DFT results

At the r²SCAN level, a (001) slab of Ag2MnCO2F6 in No. 2 shows a specific surface energy of 0.08 J m-2.

At the r²SCAN level, a (110) slab of Cu2Co2Pd12S7 in No. 215 shows a specific surface energy of 1.11 J m-2.